Computed values

GFN1-xTB (tight binding) run on ZrTi₇N₄ in Cm, No. 8 (remark: doubtful: it relaxed to a cell whose proportions differ from the given one's by over 8%) finished: Hill shear modulus = 84.63 GPa, Young's modulus E in the Hill approximation = 220.8 GPa
GGA-PBE run on NiAuIn in P63/mmc, on the lattice of NiCoIn finished: magnetization M = 0.0 μB/atom